{"compound": "K4SnSb2F14", "space_group": "P-1", "method": "DFT (r2SCAN)", "tin electric field gradient (V_zz) [×10²¹ V/m²]": -1.39, "asymmetry parameter η of the Sn EFG tensor": 0.53, "antimony electric field gradient (V_zz) [×10²¹ V/m²]": -33.8, "asymmetry parameter η of the Sb EFG tensor": 0.34, "magnitude of e²qQ/h at the Sb site [MHz]": 444, "highest Sb NQR frequency [MHz]": 130}
{"compound": "AgHgBr3", "space_group": "Cmc2_1", "method": "r²SCAN+rVV10", "silver electric field gradient (V_zz) [×10²¹ V/m²]": -2.36, "asymmetry parameter η of the Ag EFG tensor": 0.64}
{"compound": "Ti2VGa3", "space_group": "Immm", "method": "DFT (r2SCAN)", "titanium electric field gradient (V_zz) [×10²¹ V/m²]": 2.31, "asymmetry parameter η of the Ti EFG tensor": 0.13, "magnitude of e²qQ/h at the Ti site [MHz]": 13.8, "highest Ti NQR frequency [MHz]": 2.95, "vanadium electric field gradient (V_zz) [×10²¹ V/m²]": -5.36, "asymmetry parameter η of the V EFG tensor": 0.32}
{"compound": "NpCoGe2", "space_group": "Cmcm", "method": "DFT (r2SCAN)", "cobalt electric field gradient (V_zz) [×10²¹ V/m²]": -0.64, "asymmetry parameter η of the Co EFG tensor": 0.23, "magnitude of e²qQ/h at the Co site [MHz]": 6.53, "highest Co NQR frequency [MHz]": 1.39}
{"compound": "LaCoGa", "space_group": "C2/m", "method": "DFT (r2SCAN)", "lanthanum electric field gradient (V_zz) [×10²¹ V/m²]": 8.53, "asymmetry parameter η of the La EFG tensor": 0.88, "magnitude of e²qQ/h at the La site [MHz]": 42.5, "highest La NQR frequency [MHz]": 8.35, "cobalt electric field gradient (V_zz) [×10²¹ V/m²]": 8.89, "asymmetry parameter η of the Co EFG tensor": 0.30}
{"compound": "Ba2LaCo2TaO8", "space_group": "P2/m", "method": "r²SCAN+U", "barium electric field gradient (V_zz) [×10²¹ V/m²]": 2.03, "asymmetry parameter η of the Ba EFG tensor": 0.27, "magnitude of e²qQ/h at the Ba site [MHz]": 11.6, "highest Ba NQR frequency [MHz]": 5.86, "lanthanum electric field gradient (V_zz) [×10²¹ V/m²]": -3.82, "asymmetry parameter η of the La EFG tensor": 0.29}
{"compound": "CuTe2Se2", "space_group": "C2/c", "method": "r²SCAN+rVV10", "copper electric field gradient (V_zz) [×10²¹ V/m²]": 0.37, "asymmetry parameter η of the Cu EFG tensor": 0.37, "magnitude of e²qQ/h at the Cu site [MHz]": 1.96, "highest Cu NQR frequency [MHz]": 1.00, "tellurium electric field gradient (V_zz) [×10²¹ V/m²]": -69.4, "asymmetry parameter η of the Te EFG tensor": 0.37}
{"compound": "ZnGaAl2", "space_group": "P6_3/mmc", "method": "DFT (r2SCAN)", "zinc electric field gradient (V_zz) [×10²¹ V/m²]": -2.61, "asymmetry parameter η of the Zn EFG tensor": 0.00, "magnitude of e²qQ/h at the Zn site [MHz]": 7.71, "highest Zn NQR frequency [MHz]": 2.31, "gallium electric field gradient (V_zz) [×10²¹ V/m²]": -3.62, "asymmetry parameter η of the Ga EFG tensor": 0.00}
{"compound": "SrAl2SnS6", "space_group": "C2/c", "method": "r²SCAN+rVV10", "strontium electric field gradient (V_zz) [×10²¹ V/m²]": 3.58, "asymmetry parameter η of the Sr EFG tensor": 0.34, "magnitude of e²qQ/h at the Sr site [MHz]": 26.4, "highest Sr NQR frequency [MHz]": 4.36, "aluminum electric field gradient (V_zz) [×10²¹ V/m²]": 0.41, "asymmetry parameter η of the Al EFG tensor": 0.67}
{"compound": "Ba4Hg3Tl", "space_group": "I4/mmm", "method": "DFT (r2SCAN)", "barium electric field gradient (V_zz) [×10²¹ V/m²]": -1.73, "asymmetry parameter η of the Ba EFG tensor": 0.69, "magnitude of e²qQ/h at the Ba site [MHz]": 9.90, "highest Ba NQR frequency [MHz]": 5.33}
{"compound": "LaCuTa2O7Cl", "space_group": "P4/mmm", "method": "DFT (r2SCAN)", "chlorine electric field gradient (V_zz) [×10²¹ V/m²]": -13.4, "asymmetry parameter η of the Cl EFG tensor": 0.03, "magnitude of e²qQ/h at the Cl site [MHz]": 26.5, "highest Cl NQR frequency [MHz]": 13.3}
{"compound": "Tm3Ni6Si2", "space_group": "Im-3m", "method": "DFT (r2SCAN)", "nickel electric field gradient (V_zz) [×10²¹ V/m²]": 2.03, "asymmetry parameter η of the Ni EFG tensor": 0.50, "magnitude of e²qQ/h at the Ni site [MHz]": 7.95, "highest Ni NQR frequency [MHz]": 4.14, "silicon electric field gradient (V_zz) [×10²¹ V/m²]": 0.01}
{"compound": "C14H8N2S2", "space_group": "P2_1/c", "method": "r²SCAN+rVV10", "nitrogen electric field gradient (V_zz) [×10²¹ V/m²]": -7.71, "asymmetry parameter η of the N EFG tensor": 0.04, "magnitude of e²qQ/h at the N site [MHz]": 3.81, "highest N NQR frequency [MHz]": 2.90, "sulfur electric field gradient (V_zz) [×10²¹ V/m²]": 16.6, "asymmetry parameter η of the S EFG tensor": 0.71}
{"compound": "TlAgTiBr6", "space_group": "P312", "method": "r²SCAN+rVV10", "thallium electric field gradient (V_zz) [×10²¹ V/m²]": -0.26, "asymmetry parameter η of the Tl EFG tensor": 0.00, "silver electric field gradient (V_zz) [×10²¹ V/m²]": 0.88, "asymmetry parameter η of the Ag EFG tensor": 0.00, "titanium electric field gradient (V_zz) [×10²¹ V/m²]": -0.125, "asymmetry parameter η of the Ti EFG tensor": 0.00}
{"compound": "CaMg3Cu2", "space_group": "P6/mmm", "method": "DFT (r2SCAN)", "copper electric field gradient (V_zz) [×10²¹ V/m²]": 1.65, "asymmetry parameter η of the Cu EFG tensor": 0.10, "magnitude of e²qQ/h at the Cu site [MHz]": 8.79, "highest Cu NQR frequency [MHz]": 4.40}
{"compound": "barium yttrium tantalate", "space_group": "C2/m", "method": "DFT (r2SCAN)", "tantalum electric field gradient (V_zz) [×10²¹ V/m²]": 0.63, "asymmetry parameter η of the Ta EFG tensor": 0.75, "magnitude of e²qQ/h at the Ta site [MHz]": 48.4, "highest Ta NQR frequency [MHz]": 9.76}